First-principles data

Within G0W0@ωB97X-D3(BJ)//ωB97X-D3(BJ), gaseous NbF5(thf) (name: pentafluoro(tetrahydrofuran)niobium) (remark: not checked against measurements) is found to have a binding energy of occupied level 25 counted down from the HOMO, degenerate levels counted once of 36.0 eV.
Within G0W0@ωB97X-D3(BJ)//ωB97X-D3(BJ), gaseous Pt(NH2)(acac) (name: (acetylacetonato)(amido)platinum) (remark: not checked against measurements) is found to have a binding energy of occupied level 25 counted down from the HOMO, degenerate levels counted once of 26.1 eV and a binding energy of occupied level 26 counted down from the HOMO, degenerate levels counted once of 31.8 eV.
gaseous Cu(acac)(CNMe) (name: (acetylacetonato)(methyl isocyanide)copper) was studied in G0W0@ωB97X-D3(BJ)//ωB97X-D3(BJ) (remark: not checked against measurements), where its binding energy of occupied level 25 counted down from the HOMO, degenerate levels counted once equals 25.5 eV, its binding energy of occupied level 26 counted down from the HOMO, degenerate levels counted once equals 30.5 eV and its binding energy of occupied level 27 counted down from the HOMO, degenerate levels counted once equals 30.5 eV.
Within G0W0@ωB97X-D3(BJ)//ωB97X-D3(BJ), gaseous Co(NH2)(cod) (name: amido(1,5-cyclooctadiene)cobalt) (remark: not checked against measurements) is found to have a binding energy of occupied level 25 counted down from the HOMO, degenerate levels counted once of 14.3 eV, a binding energy of occupied level 26 counted down from the HOMO, degenerate levels counted once of 14.3 eV, a binding energy of occupied level 27 counted down from the HOMO, degenerate levels counted once of 14.5 eV, a binding energy of occupied level 28 counted down from the HOMO, degenerate levels counted once of 15.0 eV, a binding energy of occupied level 29 counted down from the HOMO, degenerate levels counted once of 15.6 eV and a binding energy of occupied level 30 counted down from the HOMO, degenerate levels counted once of 16.6 eV.